With HISS, we obtain for C_O defect near the interface between amorphous SiO₂ and the amorphous InGaZnO₄ beneath it (z = 1.2 Å into amorphous SiO₂, with z = 0 at interface 1) (remark: one site in one model; one charge is only metastable; includes a wider rearrangement of the stack; the same calculation in HSE06 missed its lab check) a transition level above valence band of amorphous InGaZnO4 (+2/+1) of 4.80 eV and a transition level above valence band of amorphous InGaZnO4 (+2/-1) of 3.56 eV.